Computed values

* ordered ScP$_{0.25}$As$_{0.25}$Sb$_{0.5}$ (P2/m, monoclinic): PBEsol bulk modulus 84 GPa
* As$_{4}$CaMg$_{5}$ (P-3m1, trigonal): r2SCAN bulk modulus 57 GPa
* OS$_{3}$Y$_{4}$ (Cmmm, orthorhombic): HSE06 bulk modulus 105 GPa
* CTa$_{2}$Zr (Cmmm, orthorhombic): HSE06 (remark: doubtful: the cell is unstable against strain in DFT) bulk modulus 189 GPa
* Mg$_{2}$N$_{3}$Ta (Cmc2$_{1}$, orthorhombic): r2SCAN bulk modulus 132 GPa
* ordered Ga$_{0.5}$Al$_{0.5}$P$_{0.5}$Sb$_{0.5}$ (Pmm2, orthorhombic): PET-MAD-S 1.6 (machine-learned potential) bulk modulus 62 GPa
* HfLiNO (Pmmn, orthorhombic): MACE-MPA-0+D3(BJ) (machine-learned potential) (remark: doubtful: the cell is unstable against strain in DFT) bulk modulus 157 GPa
* Sr2CaMg6N6 (P-31m): PET-OMAD-S (machine-learned potential) bulk modulus 97 GPa
* ordered Hg$_{0.75}$Zn$_{0.25}$Se$_{0.75}$Te$_{0.25}$ (Pm, monoclinic): Stillinger-Weber (force field) bulk modulus 53 GPa
* CdBe2STe2 (C222): PBEsol bulk modulus 65 GPa
* RbNbS3 (Amm2): PET-OMAD-S (machine-learned potential) bulk modulus 44 GPa
* Cl$_{6}$GeK$_{2}$ (I4/m, tetragonal): PBEsol bulk modulus 14 GPa